formula & symmetry & functional & result \\
\hline
Pd$_6$Hf$_5$Mg & #71 & r2SCAN meta-GGA & Hf-5d N(E$_F$) per eV per Hf atom 1.05; Pd-4d N(E$_F$) per eV per Pd atom 0.23 \\
ZrScGe & #139 & r2SCAN meta-GGA & Sc-3d N(E$_F$) per eV per Sc atom 1.25; Zr-4d N(E$_F$) per eV per Zr atom 1.10; Ge-4s N(E$_F$) per eV per Ge atom 0.008; Ge-4p N(E$_F$) per eV per Ge atom 0.16 \\
Sc4Mg3In & R-3m & r2SCAN meta-GGA & Sc-3d N(E$_F$) per eV per Sc atom 1.59; In-5s N(E$_F$) per eV per In atom 0.004; In-5p N(E$_F$) per eV per In atom 0.18 \\
Al$_5$NiMg & #123 & r2SCAN meta-GGA & Ni-3d N(E$_F$) per eV per Ni atom 0.28; Al-3p N(E$_F$) per eV per Al atom 0.24 \\
Al$_4$Cu$_4$Sr$_3$ & #217 & r2SCAN meta-GGA & Sr-4d N(E$_F$) per eV per Sr atom 1.57; Cu-3d N(E$_F$) per eV per Cu atom 0.14; Al-3p N(E$_F$) per eV per Al atom 0.93 \\
VScB$_3$ & #63 & r2SCAN meta-GGA & Sc-3d N(E$_F$) per eV per Sc atom 0.53; V-3d N(E$_F$) per eV per V atom 1.02; B-2p N(E$_F$) per eV per B atom 0.096 \\
Ag$_3$MgY$_2$ & #164 & r2SCAN meta-GGA & Y-4d N(E$_F$) per eV per Y atom 1.14; Ag-4d N(E$_F$) per eV per Ag atom 0.057 \\
VCo4Ni2 & P1 & r2SCAN meta-GGA & V-3d N(E$_F$) per eV per V atom 0.85; Co-3d N(E$_F$) per eV per Co atom 0.81; Ni-3d N(E$_F$) per eV per Ni atom 0.60 \\